DFT results

Q: What does r2SCAN with HSE06 band edges give for substitutional aluminum on the titanium site (Al_Ti) in bismuth pyrotitanate (Bi2Ti2O7) (space group C2/m, monoclinic) (in the growth limit that most favours this defect) (remark: further charges may be stable)?
A: The formation energy (E_F = E_g/2) is 0.06 eV.

Q: What does r2SCAN with HSE06 band edges give for substitutional vanadium on the titanium site in Y4Ti3GeO14 (space group R-3m, rhombohedral) (in the growth limit that most favours this defect)?
A: The formation energy (E_F = E_g/2) is 0.25 eV.

Q: What does r2SCAN with HSE06 band edges give for substitutional fluorine on the oxygen site (F_O) in Ca2VO4Cl (space group Pbcm, orthorhombic) (8e site at (0.21, 0.57, 0.03), most favorable growth conditions for the defect) (remark: further charges may be stable)?
A: The formation energy (E_F = E_g/2) is 0.46 eV.

Q: What does r2SCAN with HSE06 band edges give for Sn on Bi's site in Bi14Mo5O36 (space group C2) (site 4c at 0.24 0.0 0.81, in the growth that favours it most)?
A: The formation energy (E_F = E_g/2) is 1.10 eV.

Q: What does r2SCAN with HSE06 band edges give for substitutional fluorine on the oxygen site (F_O) in columbite magnesium metaniobate (8d site (0.08, 0.12, 0.59), growth conditions most favorable to the defect)?
A: The formation energy (E_F = E_g/2) is -0.76 eV.

Task: estimate the r2SCAN with HSE06 band edges result for substitutional tantalum on the tungsten site (Ta_W) in tungsten dinitride (WN2) (space group Fd-3m, cubic) (chemical potentials set by the host's decomposition products).
Answer: formation energy (E_F = E_g/2) 1.67 eV

Q: What does r2SCAN with HSE06 band edges give for substitutional iron on the bismuth site (Fe_Bi) in Ag3BiCd2O6 (space group C2/m, monoclinic) (chemical potentials set by the host's decomposition products)?
A: The formation energy (E_F = E_g/2) is 0.84 eV.

Task: estimate the r2SCAN with HSE06 band edges result for substitutional manganese on the tin site (Mn_Sn) in Be2SnGeP4 (space group I-4, tetragonal) (in the growth limit that most favours this defect).
Answer: formation energy (E_F = E_g/2) 1.25 eV

Q: What does r2SCAN+rVV10 with HSE06 band edges give for interstitial cadmium (Cd_i) in ordered Mg0.4Cd0.6Se (space group I-4m2, tetragonal) (in the growth limit that most favours this defect) (remark: further charges may be stable)?
A: The formation energy (E_F = E_g/2) is 0.69 eV.

Q: What does r2SCAN with HSE06 band edges give for substitutional cobalt on the zinc site (Co_Zn) in zinc selenite (ZnSeO3) (space group Pnma, orthorhombic) (in the growth limit that most favours this defect)?
A: The formation energy (E_F = E_g/2) is 0.53 eV.

Q: What does r2SCAN with HSE06 band edges give for interstitial fluorine (F_i) in rutile magnesium difluoride (in the growth limit that most favours this defect)?
A: The formation energy (E_F = E_g/2) is 0.96 eV.

Q: What does r2SCAN with HSE06 band edges give for substitutional tungsten on the tantalum site (W_Ta) in monoclinic lanthanum orthotantalate (space group P2_1/c, monoclinic) (in the growth limit that most favours this defect)?
A: The formation energy (E_F = E_g/2) is -0.84 eV.